r2SCAN gives interstitial H in amorphous SnO2 (charge -1, as a hydroxyl whose O is bonded to Sn at 2.01 Å, with the next O 2.57 Å from H) (remark: a learned potential made the glass; this method's wavenumbers just missed their lab check) an O-H stretching vibration wavenumber without anharmonic correction of 3365 cm^-1, a length of the O–H bond of 0.982 Å and a q_Bader(H) of 0.54 e.
r2SCAN gives hydrogen interstitial (H_i) in amorphous In-Ge oxide with In:Ge = 5:1 (charge +1, as a hydroxyl whose O is bonded to In at 2.15 Å, In at 2.22 Å, In at 2.47 Å, with the next O 1.84 Å from H) (remark: a learned potential made the glass; this method's wavenumbers just missed their lab check) an O-H stretching vibration wavenumber without anharmonic correction of 3270 cm^-1, a length of the O–H bond of 0.989 Å and a q_Bader(H) of 0.60 e.
r2SCAN predicts that H in an interstitial position in amorphous In-Ga-Sn-Zn oxide (In:Ga:Sn:Zn = 2:1:1:2) (charge -1, as a hydroxyl whose O is bonded to Zn at 2.06 Å, Sn at 2.10 Å, In at 2.58 Å, with the next O 2.33 Å from H) (remark: a learned potential made the glass; this method's wavenumbers just missed their lab check) has an O-H stretching vibration wavenumber without anharmonic correction of 3543 cm^-1, a length of the O–H bond of 0.978 Å and a q_Bader(H) of 0.59 e.
r2SCAN gives interstitial H in amorphous Sn-Zn oxide (Sn:Zn = 1:1) (charge -1, as a hydroxyl whose O is bonded to Zn at 1.91 Å, Sn at 2.04 Å, with the next O 1.85 Å from H) (remark: a learned potential made the glass; this method's wavenumbers just missed their lab check) an O-H stretching vibration wavenumber without anharmonic correction of 3509 cm^-1, a length of the O–H bond of 0.976 Å and a q_Bader(H) of 0.63 e.
r2SCAN predicts that hydrogen interstitial (H_i) in amorphous In-Ti oxide with In:Ti = 5:1 (charge -1, as a hydroxyl whose O is bonded to In at 2.19 Å, In at 2.21 Å, In at 2.58 Å, with the next O 1.55 Å from H) (remark: a learned potential made the glass; this method's wavenumbers just missed their lab check) has an O-H stretching vibration wavenumber without anharmonic correction of 3142 cm^-1, a length of the O–H bond of 0.990 Å and a q_Bader(H) of 0.59 e.
r2SCAN predicts that interstitial H in amorphous In-Y oxide (In:Y = 5:1) (charge +1, as a hydroxyl whose O is bonded to In at 2.15 Å, In at 2.22 Å, with the next O 1.58 Å from H) (remark: a learned potential made the glass; this method's wavenumbers just missed their lab check) has an O-H stretching vibration wavenumber without anharmonic correction of 2824 cm^-1, a length of the O–H bond of 1.010 Å and a q_Bader(H) of 0.62 e.
r2SCAN gives interstitial H in amorphous In-Si-Zn oxide (In:Si:Zn = 3:1:2) (charge +1, as a hydroxyl whose O is bonded to Zn at 2.14 Å, In at 2.18 Å, In at 2.18 Å, with the next O 1.69 Å from H) (remark: a learned potential made the glass; this method's wavenumbers just missed their lab check) an O-H stretching vibration wavenumber without anharmonic correction of 3047 cm^-1, a length of the O–H bond of 1.001 Å and a q_Bader(H) of 0.62 e.